Within isotropic Eliashberg theory in PBEsol, ScTe4 [P4/mcc] is found to have an isotropic Migdal–Eliashberg critical temperature of 0.3 K. CrB-type YSi was studied in isotropic Eliashberg theory in PBEsol, where its isotropic Migdal–Eliashberg critical temperature equals 0.0 K. Within isotropic Eliashberg theory in r²SCAN, tetragonal TbSc4S5 [I4/m, No. 87] is found to have an isotropic Migdal–Eliashberg critical temperature of 9.2 K. tetragonal ScMg2 [I4/mmm, No. 139] was studied in isotropic Eliashberg theory in PBEsol, where its isotropic Migdal–Eliashberg critical temperature equals 0.0 K. tetragonal SrIn2Ga2 [I4/mmm, No. 139] was studied in isotropic Eliashberg theory in PBEsol, where its isotropic Migdal–Eliashberg critical temperature equals 0.0 K. Within isotropic Eliashberg theory in PBEsol, cubic CaAcRh4 [F-43m, No. 216] is found to have an isotropic Migdal–Eliashberg critical temperature of 0.9 K. ScPd2Be3 [P6/mmm] was studied in isotropic Eliashberg theory in PBEsol, where its isotropic Migdal–Eliashberg critical temperature equals 9.4 K. AlB2-type ScB2 [P6/mmm, No. 191] was studied in isotropic Eliashberg theory in PBEsol, where its isotropic Migdal–Eliashberg critical temperature equals 0.0 K.